Calculated properties

* C2 Ti1 V1, thin film exposing the (112̄0) face, film thickness ~7 Å, plane indexed on the ordered lattice: PBEsol total magnetic moment per atom 0.13 μB per atom
* H2MnP2O7 (C2/c), Cr substituting for Mn, 1 in 4: HSE06 calculated largest spacing between adjacent energy levels near the Fermi level 4.561 eV, calculated occupied-unoccupied gap 4.561 eV, M_tot per cell 19 μ_B, largest on-site spin moment 4.410 μ_B
* Ga2 Mg1 Nb1 (P4/mmm, No. 123): HSE06 N(E) within ~0.4 eV of EF 0.385 states/eV per atom
* ordered Ge₀.₇₅Si₀.₂₅ (010) surface (Pmc2₁, No. 26), 20.6 Å film with H-terminated surfaces: HSE12 electron affinity 3.33 eV
* Cu1 Pt1 W1 (P4/nmm, No. 129): PET-OMat-S (machine-learned potential) lowest zone-center optical phonon frequency (negative if imaginary) 43.84 1/cm
* Hg1 S2 Te1 Zn2 (Imm2, No. 44), In_{Hg} center, 1 out of 5: HSE06 calculated largest spacing between adjacent energy levels near the Fermi level 0.747 eV, calculated occupied-unoccupied gap 0.000 eV
* ordered AlP₀.₄As₀.₆ (C2, No. 5): HSE06 a-axis length 12.51 Å, unit-cell edge length b 5.598 Å, unit-cell parameter c 8.849 Å, density 3.193 g/cc, average nearest-neighbor distance 2.401 Å, cell angle beta (conventional cell) 135.0 °
* C1 Co2 Cr1 Ga1 (P4/mmm, No. 123), V_{C}× center, 30-site supercell, all Δμ = 0 relative to the elemental phases: HSE06 (remark: doubtful: it includes the strain energy of another functional's geometry) E_f -1.13 eV
* β-DyH₂: r2SCAN total magnetic moment per atom 1.62 μB per atom
* AlB2-type UB₂, Oᵢ× center, 36 atoms/cell: rMS-RPBEl N(E) within ~0.4 eV of EF 0.976 states/eV per atom
* Ag2 Cu3 (P4/mmm, No. 123): r2SCAN+SOC N(E) within ~0.2 eV of EF 0.291 states/eV per atom
* P1 Sc2 Te2, two-dimensional crystal: r2SCAN N(E) within ~0.4 eV of EF 0.453 states/eV per atom
* ordered Mg₀.₅Cd₀.₅S₀.₅Te₀.₁₂₅Se₀.₃₇₅ (I4/mmm, No. 139): PBEsol calculated band-gap energy 0.00 eV
* 4H-Ge, Ti_{Ge} center (site 2 of 2), 1 out of 32: r2SCAN substitutional energy 1.33 eV
* V7Sn (I4/mmm), (100) surface, 4.3 Å film: r2SCAN+SOC workfunction 4.34 eV
* Pr2BiO2 (I4/mmm), (101) surface, 11.3 Å film: PBEsol (remark: doubtful) spin polarization P close to the Fermi level 94.06 %